Simulation summary

## gaseous N,N'-di-tert-butylacetamidine (HtBu-amd), C atom (bonded to 3 H and C; C-C 1.53 Å; the 2nd highest in binding energy of 3 such; one of 3 alike), isolated molecule
r2SCAN on r2SCAN+rVV10 geometries results
Bader charge of C (ground state): -0.02 e
Bader charge of C (with the core hole, counting its charge): -1.11 e
range of the initial-state C 1s shifts over the like atoms (highest less lowest): 0.25 eV

## rutile-phase TiO₂, (111) film coherently strained to IrO₂, space group Cm, axes of the ideal rutile cell with a ≤ b
DFT-LDA results
remark: not checked against measurements; functionals disagree on whether it's polar; its symmetry isn't settled; undoped rutile TiO2 comes out much too soft
mean polar displacement of Ti along a: 0.001 Å
mean polar displacement of Ti along b: 0.001 Å
mean polar displacement of Ti along c: 0.002 Å
ionic polarization from formal charges: 0.6 μC/cm²

## MoSi₂ (#139), self-supporting film (orientation (101), thickness 0.59 nm), atomic layers: 6, termination: Si on Mo (both surfaces), as-cut outer layer spacing: 0.99 Å, adsorbate: Cl (ordered, top surface), coverage: 7.4 atoms/nm², temperature: 300 K, current direction: [010]
DFT (r2SCAN) results
remark: not checked against measurements; the adsorbed atoms are so close that they probably repel and overlap
ballistic conductance per width (Fermi level shifted by -0.2 eV): 3.09 G₀/nm
ballistic conductance per width (Fermi level shifted by -0.1 eV): 3.19 G₀/nm
ballistic conductance per width (Fermi level shifted by +0.1 eV): 3.05 G₀/nm
ballistic conductance per width (Fermi level shifted by +0.2 eV): 3.32 G₀/nm

## lone Au adatom at an A-type step edge on the Au(111) surface
transition-state theory on r2SCAN+rVV10 results
remark: this method missed its lab check on barriers
rate per path of descending the step by a hop (25 °C): 1.8e+07 s⁻¹
rate per path of descending the step by a hop (100 °C): 1.7e+08 s⁻¹
rate per path of descending the step by a hop (250 °C): 2.1e+09 s⁻¹
rate per path of descending the step by a hop (400 °C): 8.9e+09 s⁻¹

## reaction Al(CH3CH(CH2)CH3)3* → Al(CH3CH(CH2)CH3)2* + CH3CH(CH2)CH3* on Al/Ni-terminated NiAl(110) precovered with 12.2 Al per nm², supercell area of 1.64 nm²
RPBE//rev-vdW-DF2 results
energy of the transition state relative to the gas-phase reactant: 0.50 eV
energy of the transition state less that on the clean surface, both relative to the gas: -0.36 eV

## gaseous HfMe2
ωB97M-V//PBE0-D3(BJ) results
energy of the triplet relative to the singlet: 49.7 kJ/mol

## decomposition of adsorbed TiH(NH₂)Cl to adsorbed TiHCl and adsorbed NH₂ on N/Ti-terminated TiN(100)
harmonic transition-state theory on RPBE//rev-vdW-DF2 results
log10 of the forward rate constant in s⁻¹ (200 °C): -3.9
log10 of the forward rate constant in s⁻¹ (300 °C): -1.0
log10 of the forward rate constant in s⁻¹ (400 °C): 1.0
log10 of the backward rate constant in s⁻¹ (300 °C, per site at unit coverages): 9.7

## ScCuSi (#62), relaxed using the r2SCAN functional, b the shortest axis and c the longest
hybrid DFT (HSE06) results
ballistic conductance per area (across the (001) plane): 0.183 ×10¹⁵ S/m²
ballistic conductance per area (across the (100) plane): 0.119 ×10¹⁵ S/m²
ballistic conductance per area (across the (010) plane): 0.184 ×10¹⁵ S/m²
ballistic conductance per area (across the (110) plane): 0.172 ×10¹⁵ S/m²
ballistic conductance per area (across the (101) plane): 0.158 ×10¹⁵ S/m²
ballistic conductance per area (across the (011) plane): 0.182 ×10¹⁵ S/m²